Computed values

Q: What does RPBE give for F diffusion in Ir (bulk) (remark: the same calculation in r2SCAN missed its lab check)?
A: The overall diffusion activation energy (migration plus any defect formation) is 2.81 eV.

Task: estimate the r²SCAN+rVV10 result for Mn diffusion in Cu (bulk) (remark: the same calculation in r2SCAN missed its lab check).
Answer: overall diffusion activation energy (migration plus any defect formation) 2.01 eV

Task: estimate the PBEsol result for H diffusion along the Σ11 (332)[1-10] symmetric tilt grain boundary in bcc Mo (remark: the same calculation in r2SCAN missed its lab check).
Answer: total activation energy for diffusion along [1-10] 0.81 eV, total activation energy for diffusion along [11-3] 0.31 eV, change in diffusion activation energy from bulk to boundary (direction of lowest activation energy) 0.14 eV and segregation-corrected activation energy difference, Qgb + E_seg − Q_bulk (easiest direction) -0.71 eV

Q: What does PBEsol give for Se diffusion in Rh (bulk) (remark: the same calculation in r2SCAN missed its lab check)?
A: The overall diffusion activation energy (migration plus any defect formation) is 3.03 eV.

Q: What does RPBE give for Y diffusion along the (10-12)[1-210] symmetric tilt grain boundary in hcp Ru (remark: the same calculation in r2SCAN missed its lab check)?
A: The total activation energy for diffusion along [1-210] is 3.27 eV, the total activation energy for diffusion along [10-1-1] is 4.50 eV, the change in diffusion activation energy from bulk to boundary (direction of lowest activation energy) is -0.75 eV and the segregation-corrected activation energy difference, Qgb + E_seg − Q_bulk (easiest direction) is -2.18 eV.